Computed values

Crystal, Case, Method, Remark, Result
"In-Ga-Zn oxide (amorphous, 4:1:1 metal atomic ratio)", "In atom (neighbours O at 2.13, 2.16, 2.20, 2.25 and 2.28 Å; H at 1.78 Å; nearest metal In at 3.21 Å; 1.78 Å from the defect) at an O vacancy holding two H (charge 0; as two H on metals; the missing O was bonded to 3 In; nearest metals In at 2.1 Å, In at 2.2 Å, In at 2.2 Å, In at 3.0 Å and In at 3.4 Å)", LAK on r2SCAN geometries, "such values missed their lab check, which had only other elements; a learned potential made the glass", ¹¹⁵In C_Q -279 MHz; quadrupolar asymmetry parameter ηQ 0.46
"In-Ga-Zn oxide (amorphous, 5:1:6 metal atomic ratio)", "In atom (bonded to 5 O at 2.13 to 2.33 Å), pristine, quenched model 5", LAK on r2SCAN geometries, "such values missed their lab check, which had only other elements; a learned potential made the glass", ¹¹⁵In C_Q -122 MHz
amorphous ternary oxide containing indium and gallium in a mole ratio of 1 to 5, "In atom (bonded to 6 O; to 5 O without the defect; 3.96 Å from the defect) at interstitial H (charge +1; as a hydroxyl; nearest metals Ga at 2.5 Å, In at 2.6 Å, Ga at 2.6 Å, Ga at 2.7 Å and In at 2.8 Å)", HSE06 on r2SCAN geometries, "such values missed their lab check, which had only other elements; a learned potential made the glass", ¹¹⁵In C_Q 286 MHz
amorphous ternary oxide containing indium and zinc in a mole ratio of 5 to 1, "In atom (bonded to 5 O and 1 H; to 5 O without the defect; 2.40 Å from the defect) at an O vacancy holding one H (charge +1; as H on metal; the missing O was bonded to 4 In; nearest metals In at 2.1 Å, In at 2.2 Å, In at 2.2 Å, In at 2.4 Å and In at 3.8 Å)", HSE06 on r2SCAN geometries, "such values missed their lab check, which had only other elements; a learned potential made the glass; includes a lasting rearrangement of the glass", ¹¹⁵In C_Q 390 MHz